Relaxed structures from a DFT study of the reaction As-Se + NH3 → As-NH2 + H-Se of one molecule with one As-Se bond in amorphous As2Se3

They can include metastable forms, forms that only their symmetry keeps from distorting, and reference structures, such as a clean host or a free molecule. Many lattices were held, and may come from another functional. Learned potentials proposed many of the starting structures, and made any amorphous part.

A cell of the film with the gas or its products, at a minimum along the reaction's path (42 As, 3 H, 1 N and 63 Se atoms), relaxed in r2SCAN+rVV10:
109
Lattice="14.4986 0.0658 0.3982 0.066 14.5726 -0.5141 0.3982 -0.5143 14.3585" pbc="T T T"
H 10.727 6.722 0.057
Se 4.316 5.498 0.2
N 11.647 7.055 0.368
Se 7.806 3.22 0.491
Se 8.654 13.629 0.527
As 0.948 13.846 0.527
Se 14.479 8.274 0.558
H 11.544 7.982 0.804
As 0.68 5.993 0.884
H 12.016 6.402 1.079
As 8.659 8.647 1.051
Se 0.338 11.601 1.301
Se 3.216 14.037 1.292
Se 11.171 1.678 1.476
Se 10.218 10.4 1.533
Se 2.647 3.182 1.592
Se 13.411 4.294 1.609
As 4.865 4.062 2.018
Se 3.907 10.288 2.047
As 7.097 12.86 2.201
As 9.06 2.333 2.417
As 9.827 4.683 2.805
Se 6.947 8.555 2.823
As 3.581 8.003 2.866
Se 11.567 13.169 3.018
Se 5.928 0.393 3.104
Se 0.318 6.381 3.275
Se 1.293 8.509 3.358
Se 10.456 7.827 3.636
Se 7.684 5.265 3.698
As 13.824 12.553 3.709
As 5.552 10.463 3.776
As 2.149 -0.08 3.938
As 2.157 3.658 3.949
Se 4.09 5.088 4.165
Se 8.238 13.109 4.32
As 8.387 7.491 4.569
Se 13.057 10.512 4.73
Se 3.5 12.956 4.727
Se 11.139 4.43 4.809
As 10.872 11.604 4.761
Se 3.321 1.75 4.971
Se 4.603 8.643 5.02
Se 13.595 1.648 5.109
As 11.173 2.075 5.243
As 6.456 0.13 5.527
Se 7.532 2.265 5.613
As 1.571 11.768 5.552
Se 7.549 10.41 6.439
Se 11.072 13.289 6.523
As 1.936 4.531 6.882
Se 2.394 6.868 7.001
Se 0.65 13.455 7.084
As 5.928 11.994 7.155
Se 10.82 6.728 7.33
Se 2.805 10.712 7.334
As 13.775 2.26 7.432
Se 14.039 4.677 7.377
Se 7.863 4.908 7.647
Se 11.378 2.36 7.676
Se 13.959 8.705 7.743
Se 7.505 13.749 7.847
Se 10.639 10.015 7.879
As 7.969 2.528 7.981
As 12.077 11.942 8.239
Se 3.722 -0.088 8.312
As 7.721 8.975 8.429
As 2.317 12.742 8.689
As 0.779 7.22 8.76
As 11.888 8.221 8.9
Se 5.319 8.746 8.861
Se 5.804 2.477 9.02
As 9.823 5.299 8.999
Se 2.65 4.03 9.166
As 5.486 11.038 9.501
As 5.68 0.177 9.739
Se 7.792 10.721 10.084
Se 11.093 13.161 10.081
As 0.739 3.082 10.172
Se 2.05 8.731 10.166
Se 8.911 6.979 10.529
Se 14.154 11.106 10.459
Se 1.601 0.873 10.87
Se 4.645 5.864 10.99
As 13.24 13.231 11.242
Se 8.271 3.643 11.531
Se 11.742 4.996 11.686
As 4.062 13.608 11.693
As 2.615 6.956 11.76
Se 8.219 0.114 12.137
As 5.893 7.543 12.19
Se 12.359 8.695 12.326
Se 1.355 3.876 12.374
As 9.566 5.55 12.371
Se 1.921 12.793 12.598
Se 13.03 1.617 12.733
As 14.135 10.331 12.753
As 9.441 2.056 12.879
Se 5.834 12.441 12.853
Se 4.614 1.196 13.044
As 0.84 1.594 13.058
As 13.383 6.708 13.179
Se 3.84 8.448 13.184
Se 12.882 12.311 13.466
Se 7.838 9.586 13.905
As 9.804 11.025 13.87
As 6.629 0.074 13.98
Se 6.72 6.157 14.029
As 12.052 3.07 14.399

A cell of the film with the gas or its products, at a minimum along the reaction's path (42 As, 3 H, 1 N and 63 Se atoms), relaxed in r2SCAN+rVV10:
109
Lattice="14.4986 0.0658 0.3982 0.066 14.5726 -0.5141 0.3982 -0.5143 14.3585" pbc="T T T"
Se 7.507 10.091 -0.076
Se 4.362 5.622 0.118
As 11.935 3.438 0.293
H 8.949 7.78 0.258
As 0.932 13.763 0.312
Se 7.978 3.404 0.517
Se 12.668 6.986 0.592
Se 8.671 13.611 0.557
As 0.145 5.706 0.914
Se 0.346 11.492 1.087
Se 3.158 14.07 1.148
N 9.23 7.681 1.239
Se 10.848 10.524 1.248
Se 11.023 1.441 1.267
H 10.232 7.456 1.297
Se 2.777 3.237 1.489
H 8.69 6.92 1.683
Se 4.137 10.035 1.662
Se 13.771 3.545 1.845
As 4.976 4.154 1.902
As 6.962 12.917 2.098
As 8.902 9.448 2.194
As 9.102 2.3 2.417
Se 0.769 8.631 2.471
As 3.104 8.073 2.638
Se 5.857 0.497 3.016
Se 12.005 13.603 3.023
As 10.198 4.447 3.102
Se 6.537 8.018 3.2
Se 7.961 5.243 3.619
Se 14.533 6.572 3.595
As 14.07 12.435 3.618
As 5.391 10.151 3.727
As 2.076 -0.126 3.797
As 2.249 3.674 3.834
Se 4.211 5.035 4.088
Se 10.193 8.358 4.108
Se 8.094 13.112 4.239
As 10.877 11.901 4.372
Se 3.471 12.885 4.52
Se 12.92 10.588 4.648
Se 3.204 1.686 4.907
As 8.166 7.349 4.896
Se 3.609 9.007 4.879
Se 11.166 3.92 5.225
As 6.341 0.19 5.433
Se 7.424 2.321 5.533
As 1.66 11.651 5.535
Se 13.581 1.079 5.632
As 11.209 1.529 5.827
Se 7.607 10.382 6.342
Se 10.672 13.167 6.488
Se 2.561 6.65 6.846
As 2.144 4.303 6.948
As 6.018 12.001 7.072
Se 0.751 13.407 7.056
Se 10.992 6.679 7.161
Se 14.244 4.471 7.27
Se 14.165 8.626 7.418
Se 2.981 10.783 7.351
Se 7.937 4.928 7.663
Se 10.79 9.929 7.705
Se 7.576 13.811 7.743
As 13.953 2.124 7.794
As 8.057 2.522 7.861
As 12.098 11.943 7.992
Se 3.82 -0.033 8.209
Se 11.576 2.207 8.164
As 7.831 8.985 8.346
As 0.877 7.117 8.51
As 12.136 8.198 8.671
As 2.444 12.814 8.657
Se 5.441 8.785 8.826
As 9.984 5.304 8.869
Se 6.011 2.525 9.111
Se 2.712 4.11 9.322
As 5.649 11.085 9.439
As 5.758 0.187 9.657
Se 2.139 8.628 9.924
Se 11.131 12.986 9.947
Se 7.969 10.747 9.977
Se 14.287 11.029 10.238
As 0.802 3.089 10.271
Se 9.211 7.048 10.414
Se 1.688 0.883 10.859
Se 4.886 5.934 10.913
As 13.325 13.141 10.994
Se 8.652 3.819 11.55
Se 12.115 5.046 11.538
As 2.782 6.932 11.557
As 4.234 13.624 11.618
Se 8.395 0.305 12.111
As 6.017 7.707 12.13
Se 12.203 8.668 12.205
As 9.91 5.729 12.307
Se 2.076 12.711 12.441
Se 1.415 3.862 12.488
As 14.112 10.18 12.5
As 13.536 6.7 12.584
Se 6.052 12.529 12.798
Se 13.191 1.49 12.873
Se 3.877 8.637 12.864
Se 4.715 1.224 12.978
As 9.668 2.16 12.976
As 1.017 1.521 13.101
Se 12.969 12.203 13.21
As 6.778 0.165 13.93
As 9.773 10.94 13.855
Se 6.711 6.415 14.061

A cell of the film with the gas or its products, at a minimum along the reaction's path (42 As, 3 H, 1 N and 63 Se atoms), relaxed in r2SCAN+rVV10:
109
Lattice="14.4986 0.0658 0.3982 0.066 14.5726 -0.5141 0.3982 -0.5143 14.3585" pbc="T T T"
Se 4.484 5.549 0.135
Se 0.913 7.387 0.23
N 12.052 7.36 0.344
Se 7.846 3.296 0.439
As 11.935 3.567 0.489
H 11.043 7.419 0.482
As 0.743 13.771 0.473
Se 8.415 13.764 0.491
H 12.412 6.524 0.809
As 8.558 8.717 1.01
H 14.238 8.167 1.172
Se 0.121 11.534 1.276
Se 3.014 13.979 1.251
Se 3.191 2.94 1.483
Se 9.905 10.594 1.63
Se 11.056 1.651 1.661
Se 13.98 3.673 1.796
As 0.846 5.634 1.886
As 5.182 4.208 2.002
Se 3.645 10.133 2.01
As 6.902 12.926 2.157
As 8.932 2.428 2.47
Se 6.766 8.409 2.715
As 9.773 4.774 2.821
As 3.164 7.989 3.03
Se 5.716 0.439 3.118
Se 11.39 13.207 3.063
As 2.068 14.379 3.416
Se 10.307 7.892 3.514
As 5.416 10.348 3.62
As 2.329 3.507 3.701
Se 0.936 8.711 3.651
As 13.658 12.559 3.688
Se 7.698 5.258 3.904
Se 14.194 6.758 4.113
Se 4.189 4.957 4.167
Se 8.059 13.116 4.269
As 8.281 7.583 4.54
Se 11.296 4.486 4.666
Se 3.417 12.865 4.676
Se 12.88 10.59 4.829
As 10.691 11.663 4.823
Se 3.142 1.632 5.02
Se 4.455 8.653 5.024
Se 13.546 1.585 5.12
As 11.166 2.138 5.186
As 6.299 0.135 5.524
As 1.485 11.715 5.544
Se 7.42 2.252 5.637
Se 7.493 10.368 6.372
Se 10.903 13.343 6.577
As 1.926 4.443 6.839
Se 2.369 6.786 6.867
Se 0.602 13.464 7.028
As 5.874 11.953 7.097
Se 10.867 6.788 7.277
Se 14.029 4.587 7.38
Se 2.715 10.705 7.353
As 13.711 2.185 7.451
Se 11.32 2.388 7.639
Se 8 4.81 7.684
Se 13.986 8.782 7.674
Se 7.455 13.71 7.776
As 7.98 2.412 7.985
Se 10.63 10.063 7.977
As 12.052 12.03 8.231
Se 3.7 -0.114 8.275
As 7.709 8.958 8.379
As 0.788 7.218 8.634
As 2.249 12.759 8.654
Se 5.309 8.709 8.79
As 10.009 5.258 8.931
As 11.95 8.262 8.879
Se 5.866 2.434 9.139
Se 2.635 4.034 9.146
As 5.436 11.001 9.441
As 5.654 0.103 9.721
Se 2.136 8.677 10.005
Se 7.751 10.711 10.022
Se 11.121 13.348 10.032
As 0.705 3.13 10.185
Se 9.069 6.904 10.5
Se 13.971 11.043 10.538
Se 4.894 5.789 10.73
Se 1.462 0.887 10.813
As 13.214 13.247 11.278
Se 8.67 3.594 11.473
As 2.876 6.888 11.498
As 3.925 13.548 11.615
Se 12.029 5.16 11.721
As 6.142 7.507 11.912
Se 8.157 0.158 12.094
Se 1.297 3.937 12.379
As 9.742 5.56 12.395
Se 11.61 8.881 12.417
Se 1.785 12.72 12.563
Se 4.476 1.187 12.793
Se 4.109 8.502 12.797
As 13.593 10.257 12.811
Se 5.745 12.507 12.829
As 9.558 1.933 12.964
As 13.047 7.002 12.962
As 0.959 1.634 13.085
Se 13.078 1.583 13.052
Se 12.651 12.377 13.489
As 6.49 0.162 13.879
Se 6.871 6.186 13.857
Se 7.63 9.649 13.914
As 9.575 11.117 13.898

A cell of the film after the reaction (42 As, 3 H, 1 N and 63 Se atoms), relaxed in r2SCAN+rVV10:
109
Lattice="14.4986 0.0658 0.3982 0.066 14.5726 -0.5141 0.3982 -0.5143 14.3585" pbc="T T T"
Se 0.07 6.685 -0.132
N 11.274 7.622 0.056
Se 4.54 5.452 0.192
As 0.853 13.755 0.4
Se 7.95 3.357 0.475
As 12.235 3.641 0.647
H 11.551 6.792 0.588
Se 8.51 13.754 0.567
H 11.441 8.441 0.65
As 8.664 8.687 1.081
H 14.228 7.89 1.155
Se 0.149 11.536 1.167
Se 3.098 13.953 1.256
Se 11.155 1.681 1.57
Se 3.404 2.86 1.551
Se 10.074 10.557 1.603
As 0.902 5.412 1.775
Se 3.79 10.111 1.948
Se 14.199 3.363 2.011
As 5.324 4.226 2.091
As 6.949 12.908 2.173
As 9.077 2.471 2.471
Se 6.868 8.476 2.823
As 9.922 4.802 2.881
As 3.359 7.917 2.901
Se 11.484 13.246 2.98
Se 5.783 0.431 3.14
Se 1.038 8.543 3.189
As 2.11 14.386 3.401
Se 10.43 7.967 3.62
As 13.739 12.559 3.598
As 2.45 3.478 3.722
As 5.431 10.357 3.703
Se 7.85 5.291 3.969
Se 14.369 6.599 4.052
Se 4.253 4.971 4.234
Se 8.094 13.069 4.294
As 8.397 7.621 4.624
Se 11.481 4.434 4.684
Se 12.949 10.574 4.703
As 10.754 11.66 4.69
Se 3.419 12.844 4.668
Se 4.383 8.651 5.023
Se 3.199 1.604 5.067
As 11.238 2.114 5.286
Se 13.609 1.524 5.357
As 6.361 0.127 5.54
As 1.503 11.697 5.574
Se 7.491 2.239 5.652
Se 7.493 10.36 6.391
Se 10.887 13.315 6.473
As 1.858 4.446 6.868
Se 2.352 6.783 6.904
As 5.917 11.985 7.122
Se 0.66 13.449 7.086
Se 10.792 6.751 7.296
Se 2.795 10.699 7.342
Se 13.976 4.579 7.566
Se 13.975 8.763 7.615
As 13.671 2.175 7.673
Se 11.273 2.379 7.743
Se 7.956 4.823 7.728
Se 10.62 10.031 7.847
Se 7.531 13.714 7.807
As 8.008 2.425 8.014
As 12.017 12.006 8.136
Se 3.784 -0.131 8.272
As 7.69 8.943 8.39
As 0.757 7.258 8.644
As 2.344 12.744 8.676
As 11.933 8.265 8.813
Se 5.287 8.74 8.83
As 9.92 5.315 9.025
Se 2.746 3.956 9.096
Se 5.901 2.427 9.166
As 5.48 11.03 9.468
As 5.719 0.095 9.741
Se 2.042 8.738 10.046
Se 7.788 10.693 10.037
Se 11.002 13.22 9.962
As 0.901 3.164 10.354
Se 14.103 11.283 10.411
Se 8.944 6.977 10.565
Se 1.516 0.813 10.795
Se 4.733 5.868 10.851
As 13.145 13.419 11.106
Se 8.597 3.647 11.523
As 2.622 6.863 11.518
As 4.08 13.499 11.63
Se 11.926 5.301 11.797
Se 8.276 0.182 12.148
As 5.834 7.629 12.092
Se 11.527 9.255 12.115
Se 1.91 3.689 12.486
As 9.585 5.64 12.48
Se 1.95 12.622 12.532
As 13.597 10.429 12.626
Se 4.586 1.142 12.841
As 12.749 7.265 12.895
Se 5.904 12.485 12.869
Se 13.265 1.828 13.049
As 9.629 2.018 12.965
As 1.13 1.471 13.106
Se 3.715 8.326 13.084
Se 12.743 12.569 13.359
As 6.614 0.146 13.931
Se 6.784 6.311 13.914
Se 7.808 9.615 13.909
As 9.704 11.129 13.899
